First-principles data

1. Si(nPr)(OMe)3 adsorbed on hydroxylated monoclinic ZrO2(-111), with 4.5 bridging OH per nm², molecular adsorption, coverage 0.75 nm⁻²: ωB97M-V//r2SCAN+rVV10 (remark: not checked against measurements; a bond of the surface opens) adsorption energy E_ads (negative = exothermic) -2.47 eV
2. MeNH2 adsorbed on hydroxylated anatase TiO2(001), with 4.7 terminal OH per nm², molecular adsorption, coverage 0.78 nm⁻²: HSE06-D3//r2SCAN+rVV10 (remark: not checked against measurements; the real surface's reconstruction is left out; at best metastable, as a reacted form is lower in r2SCAN+rVV10) adsorption energy E_ads (negative = exothermic) -1.07 eV
3. CH3C(CH3)O/C54-TiSi2(131) (Si/Ti-terminated, axis convention a < b < c): optB88-vdW//rev-vdW-DF2 (remark: the same calculation in rev-vdW-DF2 missed its lab check) E_ads (negative if bound) -2.10 eV, formation energy (gas-phase references: CH4, H2O, H2) 0.71 eV
4. Cu(acac)2/hydroxylated α-Al2O3(0001), bridging OH density 15.3 nm⁻², molecular adsorption, coverage 0.73 nm⁻²: HSE06-D3//r2SCAN+rVV10 (remark: not checked against measurements) adsorption energy E_ads (negative = exothermic) -2.12 eV
5. adsorbed BCl3 on TMS-capped α-cristobalite SiO2(101), 2.4 O-TMS/nm² and 2.4 OH/nm², molecular adsorption, coverage 0.61 nm⁻²: RPBE-D3//r2SCAN+rVV10 (remark: not checked against measurements; distant slab atoms move, so it may depend on the cell's size; one of several forms of this termination; at best metastable, as a reacted form is lower in r2SCAN+rVV10) adsorption energy E_ads (negative = exothermic) -0.20 eV
6. RuCpEt(CO)2 adsorbed on bare Co(0001), molecular adsorption, coverage 0.68 nm⁻²: rev-vdW-DF2 (remark: the same calculation in r2SCAN+rVV10 missed its lab check) adsorption energy E_ads (negative = exothermic) -2.09 eV
7. H2 adsorbed on bare Si(100), with buckled dimers (p(2×2)), coverage 0.85 per nm², intact: ωB97M-V//r2SCAN+rVV10 (remark: the same calculation in r2SCAN+rVV10 missed its lab check) adsorption energy E_ads (negative = exothermic) -0.10 eV
8. CH3CH2CH3 on the (10-11) surface of ruthenium: rev-vdW-DF2 (remark: this method missed its lab check) E_ads (negative if bound) -0.47 eV, formation energy relative to CH4(g) and H2(g) 0.86 eV
9. PH3/Cl/Si0.5Ge0.5(100)-(2×1) with 1 ML Cl, i.e. one Cl per surface dimer atom, molecular adsorption, coverage 0.82 nm⁻²: rev-vdW-DF2//r2SCAN+rVV10 (remark: not checked against measurements; one random arrangement of the alloy) adsorption energy E_ads (negative = exothermic) -0.14 eV
10. CH3CH(CH3)NCHCH3* on Ni/Si-terminated NiSi(111): optB88-vdW//rev-vdW-DF2 (remark: the same calculation in rev-vdW-DF2 missed its lab check) E_ads (negative if bound) -2.22 eV, formation energy (gas-phase references: CH4, NH3, H2) 2.25 eV
11. AlBr2I adsorbed on Al-terminated Al3Ta(110): optB88-vdW//rev-vdW-DF2 (remark: the same calculation in rev-vdW-DF2 missed its lab check) E_ads (negative if bound) -2.48 eV, E_f (vs. Al(s), HBr(g), HI(g), H2(g)) -5.63 eV
12. CH3C(CH2)OH adsorbed on Rh(211): r2SCAN+rVV10//rev-vdW-DF2 (remark: the same calculation in rev-vdW-DF2 missed its lab check; the slab's lower magnetic state isn't used) E_ads (negative if bound) -2.09 eV, formation energy (gas-phase references: CH4, H2O, H2) 1.64 eV
13. Br* on Al-terminated Al3Ti(110) (* = surface-bound atom): rev-vdW-DF2 (remark: this method missed its lab check) E_ads (negative if bound) -3.22 eV, formation energy relative to HBr(g) and H2(g) -1.54 eV
14. atomic Cl adsorbed on Al-terminated θ-CuAl2(001) precovered with 3.4 CH3CH(CH2)CH3 per nm², surface cell area 1.46 nm²: RPBE//rev-vdW-DF2 (remark: the same calculation in rev-vdW-DF2 missed its lab check on clean surfaces; the surface itself rearranges) E_ads (negative if bound) -3.17 eV, weakening of adsorption relative to the clean surface (positive if weaker) 0.41 eV
15. (2,4-dimethylpentadienyl)(ethylcyclopentadienyl)ruthenium adsorbed on diamond(100)-(2×1), with one H on each dimer atom, molecular adsorption, coverage 0.99 nm⁻²: rev-vdW-DF2//r2SCAN+rVV10 (remark: not checked against measurements) adsorption energy E_ads (negative = exothermic) -0.65 eV
16. HN(CH3)2 adsorbed on Co/Si-terminated CoSi(100): RPBE//rev-vdW-DF2 (remark: the same calculation in rev-vdW-DF2 missed its lab check) E_ads (negative if bound) -0.66 eV, formation energy (gas-phase references: CH4, NH3, H2) 1.53 eV
17. WF6 adsorbed on amorphous HfO2 with 6.7 OH per nm², coverage 0.84 per nm², intact: RPA+rSE@PBEsol//r2SCAN+rVV10 (remark: not checked against measurements; partly dissociated, with a bond stretched by over 18%; one small patch, and a learned potential made the glass; a bond of the surface opens) adsorption energy E_ads (negative = exothermic) -1.69 eV
18. Si2Cl6* on Co/Si-terminated CoSi2(110): RPBE//rev-vdW-DF2 (remark: the same calculation in rev-vdW-DF2 missed its lab check) E_ads (negative if bound) 0.61 eV, formation energy (gas-phase references: HCl, SiH4, H2) -3.41 eV
19. PH3/β-Si3N4(0001) with 6.0 NH2 and 6.0 NH per nm², molecular adsorption, coverage 0.67 nm⁻²: RPA+rSE@PBEsol//r2SCAN+rVV10 (remark: not checked against measurements) adsorption energy E_ads (negative = exothermic) -0.22 eV
20. NEt3 adsorbed on Mo(110), with half a layer of O in threefold hollows (2×1), molecular adsorption, coverage 0.89 nm⁻²: vdW-DF2 (remark: not checked against measurements) adsorption energy E_ads (negative = exothermic) -0.69 eV
21. CH3 adsorbed on Al-terminated RuAl(100) precovered with 7.4 CH3 per nm², surface cell area 1.07 nm²: RPBE//rev-vdW-DF2 (remark: the same calculation in rev-vdW-DF2 missed its lab check on clean surfaces; the layer rearranges into a higher form than its reference, and a lower one may exist) E_ads (negative if bound) -0.68 eV, weakening of adsorption relative to the clean surface (positive if weaker) 1.36 eV